First-principles data

compound, space group, system, method, density of electronic states g(E) within roughly 0.2 eV on either side of the Fermi level [states/eV per atom]
GaZnHf4(101) slab, P4/mcc, t_film = 8.1 Å, r2SCAN, 0.980